Computed values

GdB2, (11-20) film, about 8 Å thick, with Hf for the outermost Gd by HSE06 => theoretical band gap E_g 0.00 eV
YBO2Se (No. 36) by SevenNet-0 (machine-learned potential) => K_0 50 GPa
Al3As2Sb (No. 31), substitutional zinc on the aluminum site (Zn_Al) (next to 4 As), x_Zn = 4.17% by r²SCAN => theoretical largest eigenvalue gap in the neighborhood of the Fermi level 1.080 eV, theoretical E_LUMO − E_HOMO 0.000 eV
layered perovskite TiSr2O4 by r²SCAN => length of lattice vector a 3.895 Å, unit cell dimension c 12.61 Å, volumetric mass density 4.984 g/cm3, mean nearest-neighbour (NN) spacing 2.113 Å, average bond length from Ti to its 6 closest atoms 1.962 Å; vs measured: a = 3.876, c = 12.561 Å (tetragonal layered perovskite, powder, from SrCO3 + TiO(OH)2, annealed 1100 C, X-ray diffraction), density 4.7 g/cm³